First-principles data

cyclo[C(C)CHCHCHCH]* → cyclo[C(C)CCHCHCH]* + H* on Ru(0001) | optB88-vdW//rev-vdW-DF2 (remark: not checked against measurements) | reaction energy with each species adsorbed separately: 0.33 eV
breakdown of MoO(C6H6) already adsorbed on molybdenum (321) into MoO* and C6H6* | rev-vdW-DF2 (remark: this method puts whole depositions too far uphill) | reaction energy with each species adsorbed separately: 0.19 eV